First-principles data

monoclinic CaSc2Zn9 in No. 12, Al replacing Zn (site 2 of 3), 1 out of 27 / PBEsol / substitution energy E_sub 0.00 eV
2H-WTe2 in No. 194, As replacing Te, 1 out of 16 / rev-vdW-DF2 / substitution energy E_sub 0.59 eV
monoclinic Cd3Zn3S2Se4 in No. 6, Te replacing S (next to 2 Cd and 2 Zn), 1 out of 4 / r2SCAN / substitution energy E_sub 1.05 eV
monoclinic In3GaAs4 in No. 6, S replacing As (site 4 of 4), 1 out of 16 / LDA (remark: doubtful: it includes the strain energy of another functional's geometry) / substitution energy E_sub -0.16 eV
monoclinic ScHf2NbO8 in No. 5, F replacing O (4-fold site), 1 out of 16 / SevenNet-0 (machine-learned potential) / substitution energy E_sub 0.03 eV
triclinic InAl3P3As in No. 1, Ga replacing Al (site 2 of 3), 1 out of 12 / BEEF-vdW (remark: doubtful: it includes the strain energy of another functional's geometry) / substitution energy E_sub 0.40 eV
ThSi2-type YSi2, Sb replacing Si, 1 out of 36 / HSE06 (remark: doubtful) / substitution energy E_sub 0.96 eV
rock-salt InAs in No. 225, Zr replacing In, 1 out of 16 / PET-OMAD-S (machine-learned potential) / substitution energy E_sub -1.53 eV
Hf2NbVN4 in P3m1, O substituting for N (next to 3 Nb and 3 V), 1 in 16 / optB88-vdW (remark: doubtful: it includes the strain energy of another functional's geometry) / substitution energy E_sub -1.06 eV
monoclinic Y2O3 in C2/m, Se substituting for O (site 5 of 5), 1 in 18 / PBEsol / substitution energy E_sub 4.40 eV
tetragonal CdO in No. 140, N replacing O, 1 out of 16 / TM (remark: doubtful: it includes the strain energy of another functional's geometry) / substitution energy E_sub 4.54 eV
cubic ScTiMn4 in No. 216, Hf replacing Sc, 1 out of 4 / SCAN (remark: doubtful: it includes the strain energy of another functional's geometry) / substitution energy E_sub -0.56 eV
orthorhombic K2As3 in No. 69, Ba replacing K (8-fold site), 1 out of 12 / HSE06 / substitution energy E_sub -0.59 eV
Ba5Sb4 in P21/c, Ra substituting for Ba (site 1 of 3), 1 in 20 / PBEsol / substitution energy E_sub 0.34 eV
famatinite (Cu3SbS4), Bi replacing Sb, 1 out of 4 / PBEsol / substitution energy E_sub 0.13 eV
hexagonal BaPd2Al9 in No. 191, Ni replacing Pd, 1 out of 4 / PBEsol / substitution energy E_sub 0.06 eV
tetragonal Hf2AlGe4 in No. 115, Mn replacing Hf, 1 out of 8 / SevenNet-l3i5 (machine-learned potential) / substitution energy E_sub 2.05 eV
triclinic Ti2Sn3SSe9 in No. 1, P replacing Se (site 6 of 9), 1 out of 18 / r2SCAN+D3(BJ) (remark: doubtful: it includes the strain energy of another functional's geometry) / substitution energy E_sub 1.76 eV
2H-TaSe2 in P63/mmc, Ga substituting for Ta, 1 in 8 / r2SCAN+rVV10 / substitution energy E_sub 3.04 eV
tetragonal NiAu3 in No. 123, Li replacing Au (next to 12 Au), 1 out of 24 / r2SCAN / substitution energy E_sub -1.33 eV
A15 W, substitutional Pt atom (12-fold site), 1 out of 32 / PBEsol / substitution energy E_sub -0.55 eV
trigonal Hf2ZrNbS8 in No. 156, Br replacing S (site 1 of 8), 1 out of 32 / TM (remark: doubtful: it includes the strain energy of another functional's geometry) / substitution energy E_sub 0.26 eV
tetragonal InGa5Al2N8 in No. 115, S replacing N (next to 1 Al and 3 Ga), 1 out of 16 / MACE-MPA-0 (machine-learned potential) / substitution energy E_sub 0.95 eV
monoclinic Ca2Pt2In3Sn in No. 8, Na replacing Ca (next to 8 In, 3 Pt and 2 Sn), 1 out of 8 / r2SCAN+SOC (remark: doubtful: it includes the strain energy of another functional's geometry) / substitution energy E_sub 1.22 eV